First-principles data

With PET-MAD-S 1.6 (machine-learned potential), we obtain for ordered Nb5Mo0.5W0.5 in C2/m a bulk modulus B of 122 GPa.
Calculations on ordered Ba0.5Sr0.5O2 in Cmmm with r²SCAN yield a V/N of 15 Å³ per atom.
With r2SCAN+rVV10, we obtain for 4H-SnS2 in P63mc an a of 3.661 Å and a unit cell dimension c of 11.94 Å. When it is measured, a = 3.65, c = 11.8 Å (berndtite-4H).
With vdW-DF, we obtain for cobalt substituting for nickel (Co_Ni) in CuIrNiS4 in Imma (on 1 of 4 sublattice sites) a density of states N(E) averaged over approximately EF ± 0.4 eV of 0.585 states/eV per atom.
With optB88-vdW, we obtain for the (111) surface of L12 Ir3Ti in Pm-3m (4.4 Å thick) a work function of 5.0 eV.
With PBEsol+D3(BJ), we obtain for GeO8Si2Zn2 in C2/m a computed maximum gap around the Fermi energy of 2.828 eV and a computed energy separation between the highest filled and lowest empty states of 2.828 eV.
Calculations on MoTi2 in I4/mmm with r²SCAN yield a density of states N(E) averaged over approximately EF ± 0.4 eV of 1.434 states/eV per atom.
Calculations on the (10-11) surface of IrNi3Pt3 in R-3 (11.0 Å thick) with DFT-LDA yield a magnetic moment per atom of 0.4 μB/atom.
Calculations on arsenic substituting for oxygen (As_O) in cubic antiperovskite Ca3GeO (on 1 of 7 sublattice sites) with rev-vdW-DF2 (remark: doubtful: it includes the strain energy of another functional's geometry) yield a substitutional energy of 7.1 eV.
Calculations on the (001) surface of Ge2La3Ni3 in Cmcm (7.9 Å thick) with GGA-PBEsol yield a work function of 3.5 eV.
Calculations on the (010) surface of Al2O3 in P21/c (6.0 Å film) with HSE yield a computed energy gap of 5.5 eV. As measured, bulk Al2O3 (phase not stated) has a band gap of 8.7 eV (approximate value).
With vdW-DF3-opt1, we obtain for the (110) surface of MgPdRhSc in F-43m (11.2 Å thick) (remark: doubtful: it includes the strain energy of another functional's geometry) a γ_surf of 1.6 J/m².
Calculations on a slab model of the (110) surface of NbRu3Ti2 (≈9-Å-thick layer, film plane {110} in the underlying cubic frame, outermost Ru exchanged for Co) with HSE yield a work function of 4.3 eV.
With HISS, we obtain for beta1-F6K2U a maximum site-projected spin moment of 1.709 Bohr magnetons.
Calculations on potassium substituting for rubidium in perovskite RbUO3 (1 in 7) with GGA-PBEsol yield a total magnetic moment per cell of 7 Bohr magnetons and a maximum site-projected spin moment of 0.849 Bohr magnetons.
Calculations on ordered OsSi0.75Ge0.25 in R3 with SevenNet-0 (machine-learned potential) yield a V/N of 14 Å³ per atom.
Calculations on the (010) surface of AlBN2 in Pc (5.6 Å thick) with DFT-LDA yield a VBM depth below vacuum of 5.3 eV.
With MACE-MPA-0 (machine-learned potential), we obtain for tungsten substituting for zirconium (W_Zr) (next to 6 C) in C3In2N3Zr8 in P-3m1 (on 1 of 24 sublattice sites) a substitutional energy of 1.6 eV.
Calculations on molybdenum substituting for calcium (Mo_Ca) in sodalite-type Al6Ca4O13 (on 1 of 8 sublattice sites) with HSE yield a computed maximum gap around the Fermi energy of 2.452 eV, a computed energy separation between the highest filled and lowest empty states of 1.369 eV, a total magnetic moment per cell of 2 Bohr magnetons and a maximum site-projected spin moment of 1.366 Bohr magnetons.
With vdW-DF2, we obtain for a neutral vacant arsenic site (Va_As) (site 1 of 4) in As2GaIn2Sb in Pmm2 (24-atom host supercell, chemical potentials taken from the elemental phases) (remark: doubtful: it includes the strain energy of another functional's geometry) a defect formation energy of 1.2 eV.
Calculations on K6O2Se in P-31m with r2SCAN+D3(BJ)-ATM yield an electron effective mass of 0.39 m₀.
Calculations on Pt substituting for Zn in ZnTe in P6422 (1 in 12) with HSE (remark: doubtful: it includes the strain energy of another functional's geometry) yield a substitutional energy of 1.3 eV.
With BEEF-vdW, we obtain for antimony substituting for platinum (Sb_Pt) in PtTe4Ti in P-3m1 (on 1 of 4 sublattice sites) a density of states N(E) averaged over approximately EF ± 0.4 eV of 0.534 states/eV per atom.
Calculations on CrV2W in Imm2 with RPA@r2SCAN yield an alloy formation enthalpy from the Immm parent compounds V3W and Cr3W of -27.58 meV atom⁻¹.
With GGA-PBEsol, we obtain for P substituting for C in TaMoCN in P-3m1 (1 in 8) a density of states N(E) averaged over approximately EF ± 0.4 eV of 0.312 states/eV per atom.
Calculations on CoGaPtSc in F-43m with PET-OMat-S (machine-learned potential) yield a Hill-averaged shear modulus GH of 36.17 GPa, an E_VRH of 100.5 GPa, a second-order elastic constant C11 of 168.5 GPa, a second-order elastic constant C12 of 141.3 GPa, a second-order elastic constant C44 of 67.85 GPa and a Poisson's ratio (Voigt–Reuss–Hill average) of 0.389.
Calculations on the (10-10) surface of PdSnU in P63/mmc (8.5 Å thick) with PBEsol+SOC (remark: doubtful: the cells may be in different spin or electronic states, so their differences needn't come from the stated change) yield a magnetic moment per atom of 0.8 μB/atom.
With PET-MAD-S 1.6 (machine-learned potential), we obtain for ordered ScRu2Ga0.5Al0.25In0.25 in I4/mmm a V/N of 15 Å³ per atom.
With r²SCAN, we obtain for Ti6FeCo3Zn2 in I4mm (remark: doubtful) a magnetic moment per atom of 0.2 μB/atom.
With r²SCAN, we obtain for the (001) surface of trirutile Cr2O6Te (4.6 Å thick) an electron affinity of 3.8 eV.
Calculations on the (10-10) surface of AlCo3Nb2 in P63/mmc (4.2 Å thick) with r²SCAN yield a mean nearest-neighbor separation of 2.418 Å, a slab thickness d between the centres of the outermost atoms of 2.924 Å and a separation of the closest pair of atoms of 2.327 Å.
Calculations on Mn2NbV in P4/mmm with HSE (remark: doubtful) yield a Fermi velocity averaged over the Fermi surface of 6.250 10⁵ m/s.